{"formula": "platinum telluride Pt5Te6", "sg": "R-3m", "case": "spin-orbit: if heavy", "xc": "the Boltzmann equation for a metal (on r2SCAN's electron-phonon coupling, with PBEsol's spin-orbit correction)", "phonon-limited resistivity at 300 K in r2SCAN, with any correction for spin-orbit coupling [μΩ cm]": 26.46, "phonon-limited resistivity at 300 K along the best direction in r2SCAN, with any correction for spin-orbit coupling [μΩ cm]": 19.35, "ratio of the highest to the lowest resistivity by direction in r2SCAN, with any correction for spin-orbit coupling": 5.16, "mean free path of electrons at 300 K in r2SCAN, with any correction for spin-orbit coupling [nm]": 8.1, "Drude lifetime of the electrons at 300 K in r2SCAN, with any correction for spin-orbit coupling [fs]": 12.7, "resistivity at 300 K of a square wire 8 nm wide in r2SCAN, with any correction for spin-orbit coupling [μΩ cm]": 34.1}
{"formula": "Ta-W-Re-Au compound Ta8WRe3Au12", "sg": "P4/mmm", "xc": "Meep, on r2SCAN", "wire-grid extinction ratio at 365 nm [dB]": 44.0, "wire-grid transmittance at 365 nm [%]": 62}